DFT results

Compound & Case & Theory & Unit cell dimension a [Å] & c-axis lattice parameter [Å] & Calculated density [g/cm^3] & Mean distance to the closest neighbouring atom [Å] & Shortest I–X distance (X in the first shell) [Å] & First-shell I bond distance (max.) [Å] & experiment \\
\hline
tetragonal cesium lead iodide & -1% biaxial strain parallel to (001) & GGA-PBE & 8.751 & 6.542 & 4.779 & 3.373 & 3.209 & 3.271 & unstrained CsPbI3 (β, tetragonal perovskite, P4/mbm): a = 8.827, c = 6.299 Å (high-temperature phase) \\